Simulation summary

CaLa2Ru in C2/m was studied in DFT (r2SCAN), where its magnitude of e²qQ/h at the Ru site equals 162 MHz and its highest Ru NQR frequency equals 48.1 MHz.

Within DFT (r2SCAN), Zr3Ni2RhZn3 in P-62m is found to have a magnitude of e²qQ/h at the Zn site of 8.75 MHz and a highest Zn NQR frequency of 2.63 MHz.